{"formula": "CH3 adsorbed on Ru(0001)", "case": "1.02 nm² cell", "xc": "optB88-vdW//rev-vdW-DF2", "ΔE_ads per adsorbate (mean, 8.8 nm^-2, negative = exothermic) [eV]": -2.04, "ΔE_ads per adsorbate (mean, 9.8 nm^-2, negative = exothermic) [eV]": -1.89, "ΔE_ads per adsorbate (mean, 11.8 nm^-2, negative = exothermic) [eV]": -1.54}